With r2SCAN+rVV10, we obtain for Cs2Be2PtSe4 in Cmc21, #36 a net moment of 0.0 μB/atom.
Calculations on TlBi2O4Br in P4/nbm, #125 with r2SCAN+rVV10 yield a net moment of 0.0 μB/atom.